[DFT-r2SCAN] Pd3Ag2Sn [Cmmm]: principal component of the electric field gradient at the silver site = -2.58 ×10²¹ V/m², Ag quadrupolar asymmetry parameter η_Q = 0.71, principal component of the electric field gradient at the tin site = 5.85 ×10²¹ V/m², Sn quadrupolar asymmetry parameter η_Q = 0.59
[DFT-r2SCAN] LiSr2Be(B2O5)(BO3) [P21/c, monoclinic]: principal component of the electric field gradient at the lithium site = 0.32 ×10²¹ V/m², Li quadrupolar asymmetry parameter η_Q = 0.70, Li NQCC (absolute value) = 0.309 MHz, position of the highest-frequency peak in the lithium NQR spectrum = 0.166 MHz, principal component of the electric field gradient at the beryllium site = -0.105 ×10²¹ V/m², Be quadrupolar asymmetry parameter η_Q = 0.83
[r2SCAN+U+rVV10] Fr2MoCl6 [Fm-3m, cubic]: principal component of the electric field gradient at the francium site = 3.13 ×10²¹ V/m², Fr quadrupolar asymmetry parameter η_Q = 0.00, principal component of the electric field gradient at the molybdenum site = 15.6 ×10²¹ V/m², Mo quadrupolar asymmetry parameter η_Q = 0.00, Mo NQCC (absolute value) = 8.30 MHz, position of the highest-frequency peak in the molybdenum NQR spectrum = 2.49 MHz
[r2SCAN+U] Na3Cu2IrO6 [C2/m]: principal component of the electric field gradient at the copper site = -16.6 ×10²¹ V/m², Cu quadrupolar asymmetry parameter η_Q = 0.14, Cu NQCC (absolute value) = 88.5 MHz, position of the highest-frequency peak in the copper NQR spectrum = 44.4 MHz
[DFT-r2SCAN] Ag3HfBr2F6 [C2/m, monoclinic]: principal component of the electric field gradient at the hafnium site = 12.6 ×10²¹ V/m², Hf quadrupolar asymmetry parameter η_Q = 0.23, Hf NQCC (absolute value) = 1029 MHz, position of the highest-frequency peak in the hafnium NQR spectrum = 219 MHz, principal component of the electric field gradient at the bromine site = 24.8 ×10²¹ V/m², Br quadrupolar asymmetry parameter η_Q = 0.42
[DFT-r2SCAN] Sc4GaSnO [Cmcm]: principal component of the electric field gradient at the gallium site = -2.59 ×10²¹ V/m², Ga quadrupolar asymmetry parameter η_Q = 0.11, Ga NQCC (absolute value) = 10.7 MHz, position of the highest-frequency peak in the gallium NQR spectrum = 5.36 MHz, principal component of the electric field gradient at the tin site = -3.53 ×10²¹ V/m², Sn quadrupolar asymmetry parameter η_Q = 0.05
[DFT-r2SCAN] Hf6In2N [P-3m1]: principal component of the electric field gradient at the hafnium site = -21.2 ×10²¹ V/m², Hf quadrupolar asymmetry parameter η_Q = 0.77, Hf NQCC (absolute value) = 1728 MHz, position of the highest-frequency peak in the hafnium NQR spectrum = 347 MHz, principal component of the electric field gradient at the indium site = -0.38 ×10²¹ V/m², In quadrupolar asymmetry parameter η_Q = 0.00
[r2SCAN+rVV10] KHBr [C2/m, monoclinic]: principal component of the electric field gradient at the potassium site = 0.80 ×10²¹ V/m², K quadrupolar asymmetry parameter η_Q = 0.38, K NQCC (absolute value) = 1.16 MHz, position of the highest-frequency peak in the potassium NQR spectrum = 0.596 MHz, principal component of the electric field gradient at the hydrogen site = 3.07 ×10²¹ V/m², H quadrupolar asymmetry parameter η_Q = 0.03
[DFT-r2SCAN] YTiGe3 [P63/mmc, hexagonal]: principal component of the electric field gradient at the germanium site = -2.48 ×10²¹ V/m², Ge quadrupolar asymmetry parameter η_Q = 0.81, Ge NQCC (absolute value) = 11.7 MHz, position of the highest-frequency peak in the germanium NQR spectrum = 1.85 MHz
[DFT-r2SCAN] Ra2LuRuO6 [Fm-3m, cubic]: principal component of the electric field gradient at the radium site = 0.59 ×10²¹ V/m², Ra quadrupolar asymmetry parameter η_Q = 0.00, principal component of the electric field gradient at the lutetium site = -0.047 ×10²¹ V/m², Lu quadrupolar asymmetry parameter η_Q = 0.00, Lu NQCC (absolute value) = 3.97 MHz, position of the highest-frequency peak in the lutetium NQR spectrum = 0.851 MHz
[DFT-r2SCAN] TiWGe [Pnma, orthorhombic]: principal component of the electric field gradient at the titanium site = 2.54 ×10²¹ V/m², Ti quadrupolar asymmetry parameter η_Q = 0.40, Ti NQCC (absolute value) = 15.1 MHz, position of the highest-frequency peak in the titanium NQR spectrum = 3.19 MHz, principal component of the electric field gradient at the tungsten site = -19.3 ×10²¹ V/m², W quadrupolar asymmetry parameter η_Q = 0.08
[r2SCAN+rVV10] NH4H2PO2 [Cmme, orthorhombic]: principal component of the electric field gradient at the oxygen site = 7.59 ×10²¹ V/m², O quadrupolar asymmetry parameter η_Q = 0.02, O NQCC (absolute value) = 4.70 MHz, position of the highest-frequency peak in the oxygen NQR spectrum = 1.41 MHz
[DFT-r2SCAN] Sc3VO7 [C2221, orthorhombic]: principal component of the electric field gradient at the vanadium site = 3.03 ×10²¹ V/m², V quadrupolar asymmetry parameter η_Q = 0.84, V NQCC (absolute value) = 3.81 MHz, position of the highest-frequency peak in the vanadium NQR spectrum = 0.755 MHz
[DFT-r2SCAN] Sc2Pd2Zn3 [C2/m]: principal component of the electric field gradient at the scandium site = -1.94 ×10²¹ V/m², Sc quadrupolar asymmetry parameter η_Q = 0.13, Sc NQCC (absolute value) = 10.3 MHz, position of the highest-frequency peak in the scandium NQR spectrum = 2.20 MHz, principal component of the electric field gradient at the palladium site = 10.1 ×10²¹ V/m², Pd quadrupolar asymmetry parameter η_Q = 0.09
[DFT-r2SCAN] LaScCu2Ga2 [P-3m1, trigonal]: principal component of the electric field gradient at the lanthanum site = -7.48 ×10²¹ V/m², La quadrupolar asymmetry parameter η_Q = 0.00, La NQCC (absolute value) = 37.2 MHz, position of the highest-frequency peak in the lanthanum NQR spectrum = 7.98 MHz, principal component of the electric field gradient at the scandium site = 1.03 ×10²¹ V/m², Sc quadrupolar asymmetry parameter η_Q = 0.00
[DFT-r2SCAN] TiNbMoAl [P4mm]: principal component of the electric field gradient at the titanium site = -0.41 ×10²¹ V/m², Ti quadrupolar asymmetry parameter η_Q = 0.00, Ti NQCC (absolute value) = 2.45 MHz, position of the highest-frequency peak in the titanium NQR spectrum = 0.524 MHz, principal component of the electric field gradient at the niobium site = -0.97 ×10²¹ V/m², Nb quadrupolar asymmetry parameter η_Q = 0.00
[DFT-r2SCAN] K4NaHg3F12 [Im-3m, cubic]: principal component of the electric field gradient at the potassium site = -0.62 ×10²¹ V/m², K quadrupolar asymmetry parameter η_Q = 0.00, K NQCC (absolute value) = 0.899 MHz, position of the highest-frequency peak in the potassium NQR spectrum = 0.450 MHz, principal component of the electric field gradient at the sodium site = 0.00 ×10²¹ V/m²
[DFT-r2SCAN] chalcopyrite ZnSiP2 [I-42d]: principal component of the electric field gradient at the zinc site = 1.27 ×10²¹ V/m², Zn quadrupolar asymmetry parameter η_Q = 0.00, Zn NQCC (absolute value) = 3.74 MHz, position of the highest-frequency peak in the zinc NQR spectrum = 1.12 MHz, principal component of the electric field gradient at the silicon site = -0.062 ×10²¹ V/m², Si quadrupolar asymmetry parameter η_Q = 0.00
[r2SCAN+rVV10] SbAsTeSe2 [R3m, rhombohedral]: principal component of the electric field gradient at the antimony site = -0.083 ×10²¹ V/m², Sb quadrupolar asymmetry parameter η_Q = 0.00, Sb NQCC (absolute value) = 1.08 MHz, position of the highest-frequency peak in the antimony NQR spectrum = 0.325 MHz, principal component of the electric field gradient at the arsenic site = 0.21 ×10²¹ V/m², As quadrupolar asymmetry parameter η_Q = 0.00
[DFT-r2SCAN] RuRhPt6 [C2/m]: principal component of the electric field gradient at the ruthenium site = -0.73 ×10²¹ V/m², Ru quadrupolar asymmetry parameter η_Q = 0.66, Ru NQCC (absolute value) = 8.13 MHz, position of the highest-frequency peak in the ruthenium NQR spectrum = 2.28 MHz, principal component of the electric field gradient at the rhodium site = 1.38 ×10²¹ V/m², Rh quadrupolar asymmetry parameter η_Q = 0.46
[DFT-r2SCAN] CuAlGeS4 [I-4, tetragonal]: principal component of the electric field gradient at the copper site = 0.86 ×10²¹ V/m², Cu quadrupolar asymmetry parameter η_Q = 0.00, Cu NQCC (absolute value) = 4.55 MHz, position of the highest-frequency peak in the copper NQR spectrum = 2.28 MHz, principal component of the electric field gradient at the aluminum site = 0.085 ×10²¹ V/m², Al quadrupolar asymmetry parameter η_Q = 0.00
[DFT-r2SCAN] LaScIrO6 [P-31c, trigonal]: principal component of the electric field gradient at the lanthanum site = -7.39 ×10²¹ V/m², La quadrupolar asymmetry parameter η_Q = 0.06, La NQCC (absolute value) = 36.8 MHz, position of the highest-frequency peak in the lanthanum NQR spectrum = 7.88 MHz, principal component of the electric field gradient at the scandium site = 1.65 ×10²¹ V/m², Sc quadrupolar asymmetry parameter η_Q = 0.08
[DFT-r2SCAN] RbNaGeF6 [P312, trigonal]: principal component of the electric field gradient at the rubidium site = -3.24 ×10²¹ V/m², Rb quadrupolar asymmetry parameter η_Q = 0.00, Rb NQCC (absolute value) = 10.5 MHz, position of the highest-frequency peak in the rubidium NQR spectrum = 5.23 MHz, principal component of the electric field gradient at the sodium site = 0.95 ×10²¹ V/m², Na quadrupolar asymmetry parameter η_Q = 0.00
[DFT-r2SCAN] Pt2Te [C2/m, monoclinic]: principal component of the electric field gradient at the tellurium site = 9.53 ×10²¹ V/m², Te quadrupolar asymmetry parameter η_Q = 0.59